Computed values

1. monoclinic HgZn₅Se₆ (space group Pm), +2% biaxial strain in the (001) plane: SevenNet-l3i5 (machine-learned potential) volume 25.4 Å³ per atom
2. rhombohedral GeSi₃ (space group R3m): SCAN volume 20.7 Å³ per atom
3. rhombohedral WCo (space group R-3m): GGA-PBEsol volume 13.1 Å³ per atom
4. orthorhombic VNbO₄ (space group Cmmm), +1% biaxial strain in the (100) plane: GGA-PBE volume 11.3 Å³ per atom